## alpha-MoSi2 (I4/mmm), at 300 K
r2SCAN results
cubic force at classical thermal amplitudes (% of harmonic): 11
percentage share of four-phonon interactions in the scattering of heat-conducting phonons: 7
coherence contribution to lattice thermal conductivity in percent: 0.00

## Cu3O2(BO3) (P21/c)
HSE06 results
high-frequency dielectric constant: 6.68
refractive index (RI): 2.59
Δn: 1.329
normal-incidence reflectance below the band gap: 0.196
electronic polarizability: 14.0 Å³ per formula unit